Calculated properties

| Compound | Space group | System | Theory | Remark | Result |
|---|---|---|---|---|---|
| Si0.5Ge0.5(100)-(2×1):H (one H per dimer atom) | - | etch step (*Ge)2(*SiH)Ge• + CF4(g) → (*Ge)2(*SiH)GeF + CF3(g) (the dangling bond taking F from CF4), cell area 1.22 nm² | r2SCAN+rVV10 | one random arrangement of the alloy | μ⊥(TS) − μ⊥(initial surface) per cell, positive toward the vacuum 0.03 e Å; partial atomic charge (Hirshfeld) of the reacting Ge in the transition structure 0.10 e; partial atomic charge (Hirshfeld) of the reacting C in the transition structure 0.32 e; partial atomic charge (Hirshfeld) of the reacting F in the transition structure -0.20 e; outward surface dipole change per cell from before to after the step, with any gas-phase product removed -0.21 e Å |
| thermal ALD of RuAl on Al/Ru-terminated RuAl(110) from RuH2(PF3)4, then Al(CH3)3 | - | doses: 10 Pa for 2 s then 100 Pa for 10 s, with 5 s purges | a mean-field microkinetic model on RPBE//rev-vdW-DF2 (worse than guessing on published processes) | this model missed its lab check; growth from the precursor alone may be false; no growth of RuAl, with solid C favoured; that may be false, as this functional puts deposition too far uphill | net growth per cycle of aluminum at a deposition temperature of 400 °C 0.00 atoms/nm²; net growth per cycle of ruthenium at a deposition temperature of 400 °C 0.00 atoms/nm² |
| Y2O3 (bixbyite), (111) surface, no adsorbates | - | ligand transfer O* + SiF4 → O-SiF3* + F*, which hands F to a top Y atom (originally bonded to 5 O), 1.94 nm² supercell | ωB97M-V//r2SCAN+rVV10 | not checked against measurements | adsorption energy E_ads prior to reaction, with negative values for exothermic adsorption -2.51 eV |
| titanium diboride | P6/mmm | interstitial Mn (Mn(i)) | DFT-r2SCAN | - | QTAIM atomic charge q(Mn) -0.01 e; local magnetic moment on Mn 0.71 μ_B; relaxation volume ΔV_rel 16.4 Å³; d_min(Mn-Ti) 1.79 angstrom; d_min(Mn-B) 1.94 angstrom |
| fluorinated monoclinic HfO2(-111), with 18.3 F per nm² | - | one impact of a neutral 75 eV Ar atom, incident along the normal, aimed at a point 0.1 Å from the highest atom, which is F, on a line that passes 0.08 Å from F 1.8 Å above the top and 0.69 Å from Hf at the top, slab at 0 K, depths below the host's highest atom, negative above it | r2SCAN molecular dynamics | one trajectory, not a mean | projectile's kinetic energy 0.7 fs into the simulation 75.00 eV; projectile's kinetic energy 4.1 fs into the simulation 74.85 eV; projectile's kinetic energy 7.5 fs into the simulation 72.78 eV; projectile's kinetic energy 11.1 fs into the simulation 57.93 eV; projectile's kinetic energy 14.6 fs into the simulation 27.44 eV; projectile's kinetic energy 16.5 fs into the simulation 13.20 eV |
| zinc-blende ZnS | - | S-site vacancy paired with interstitial H (V(S)–H(i)), charge +1, C2v symmetry, local vibrational mode: the 3rd highest of 3, a bend or wag of H across its bonds to Zn and Zn | HSE06 at r2SCAN's lattice | - | vibrational wavenumber in the harmonic approximation using a cell with 64 sites and a single k point 616 cm-1 |
| pristine iridium (111) substrate | - | F atom (bonded to Ir of the surface) of reacted SF4 (split into F3S (on Ir) and F (on Ir)), adsorbed at an areal density of 0.98/nm² | RPBE ΔSCF on r2SCAN+rVV10 geometries | not checked against measurements; other products may be lower | ΔEB(F 1s) + Φ(adsorbate-free surface), relative to the average over 4 F bonded to S in gaseous SF4 -6.53 eV |
| the gas-phase dissociative electron attachment e⁻ + VCl3(OtBu) → VCl2(OtBu) + Cl⁻ | - | - | B2GP-PLYP-D3(BJ)//ωB97X-D3(BJ) | not checked against measurements | 0 K thermochemical limit for the reaction -0.12 eV |
| bare monoclinic ZrO2(-111) | - | reaction Zr* + 2 Zn(CH3)2(g) → [2 Zn in Zr's place]* + Zr(CH3)4(g) at a top Zr atom (originally bonded to 6 O), 1.33 nm² cell | HSE06-D3(BJ)//r2SCAN+rVV10 | not checked against measurements | ΔE of the conversion reaction 4.77 eV |
| the reaction Al(C2H5)(EtCp)* → Al(EtCp)* + C2H5* on Al-terminated NiAl(100) | - | - | RPBE//rev-vdW-DF2 | this method puts whole depositions too far uphill; an adsorbate's ring lies on the surface, and has nearly left its metal | ΔE_rxn (species adsorbed separately) -0.24 eV |
| V_O defect in the interface region of Al2SiO5 on GaN(0001) | - | 4.0 Å into the amorphous Al2SiO5 from interface 1, the Ga face, (0001), of GaN against Al2SiO5, at a site bonded to 2 Al + 1 Si, Fermi level at the VBM of GaN, against O2 molecules | DFT-HSE06 | one site in one model; a nearby site is lower; a lower state of another sort isn't counted; includes a wider rearrangement of the stack; a lower structure may be missing; not checked against measurements | formation energy of the defect with charge q = +2 0.45 eV |
| amorphous SiO2 between TiN(001) electrodes with 1.7 more O per nm² | - | Ti atom (bonded to 1 O at 1.84 Å and 5 N at 2.10 to 2.22 Å; bonded to the added O; in the electrode's outer plane) at interstitial O (1.8 Å into the amorphous SiO2 from the electrode's outer plane) in a stack | DFT-r2SCAN | one small model of the interface | ground-state QTAIM charge of Ti 2.05 e |
| 4H-SiC | P63mc | Cl on C's site next to Ga on Si's site, 4H polytype, charge -1, spin 1/2, on the hexagonal site of C and the hexagonal site of Si, about C1 symmetry, nucleus: Ga with 3 C at 1.93 to 1.94 Å and 1 Cl at 2.32 Å, part of the defect, 3.83 Å from the atom with the most spin | DD-PBE0 on HSE06 geometries | the isotropic part lacks core polarization | ⁶⁹Ga isotropic hyperfine coupling -0.43 MHz; b(⁶⁹Ga) (axial hf term, A∥ = a + 2b) 0.06 MHz |
| glassy As2Se3 | - | one HF molecule | transition-state theory on PBE0-D3(BJ) on r2SCAN+rVV10 geometries | not checked against measurements; a learned potential made the glass; uncertain by an order of magnitude or more; a real film may be far more permeable; in some cells a lower path may be missing, or the gas only turns or shifts at the saddle | common logarithm of the infinite-dilution permeability in mol m⁻¹ s⁻¹ Pa⁻¹ at T = 200 °C (median of 5 supercells) -17.6; common logarithm of the infinite-dilution permeability in mol m⁻¹ s⁻¹ Pa⁻¹ at T = 400 °C (median of 5 supercells) -16.6 |
| Ge vacancy near the SiO2/Si0.5Ge0.5(001) interface (Si0.5Ge0.5 strained to Si) | - | at a depth of 2.0 Å in the Si0.5Ge0.5 from interface 2, with 1 Ge + 3 Si as nearest neighbors | DFT-HSE06 | one site in one model; one charge is only metastable; the defect moves or rebonds away from this site; includes a wider rearrangement of the stack; not converged with the cell's size; this method missed its lab check | (+2/0) charge transition level above the VBM of Si0.5Ge0.5 -0.80 eV; (+2/0) charge transition level below the CBM of Si0.5Ge0.5 1.54 eV; (+2/0) charge transition level above the VBM of amorphous SiO2 3.88 eV; (+2/0) charge transition level below the CBM of amorphous SiO2 3.59 eV; (+1/0) charge transition level above the VBM of Si0.5Ge0.5 -1.00 eV; (+1/0) charge transition level below the CBM of Si0.5Ge0.5 1.74 eV |
| amorphous ternary oxide containing gallium and zinc in a mole ratio of 1 to 1 | - | O atom (bonded to 1 Ga and 2 Zn; 3.36 Å from the defect) at an O vacancy (charge 0; the missing O was bonded to 2 Ga and 1 Zn; nearest metals Zn at 1.5 Å, Ga at 1.6 Å, Ga at 2.5 Å, Zn at 3.0 Å and Ga at 3.3 Å) | HSE06 on r2SCAN geometries | such values missed their lab check; a learned potential made the glass | ¹⁷O quadrupole coupling C_Q (eQV_zz/h) 5.79 MHz |